DFT results

TASK run on (N_O + F) near the a-SiO2/a-InGaZnO4 interface (model 2), 3.5 Å into the amorphous InGaZnO4 from interface 1 (remark: one site in one model; shallow levels aren't counted; includes a wider rearrangement of the stack) finished: equilibrium trap charge state with E_F at E_v of a-InGaZnO4 = 4 e, thermodynamically stable charge state for E_F at the a-InGaZnO4 CBM = -2 e